Simulation summary

| formula | space group | system | method | remark | result |
|---|---|---|---|---|---|
| Hf2TiNi2 | Immm | - | LDA | - | density of states within about 0.2 eV of the Fermi level 1.063 states/eV per atom |
| SrAu6Si | R-3m | - | MACE-MPA-0 (machine-learned potential) | - | volume 22.4 Å³ per atom |
| indium tribromide | C2/m | nanosheet, 3-layer stack | rev-vdW-DF2 | - | electron affinity 4.88 eV |
| Ga4SeS3 | P-6m2 | Al substituting for Ga (site 3 of 4), 1 in 32 | optB88-vdW | doubtful: it includes the strain energy of another functional's geometry | substitution energy -0.89 eV |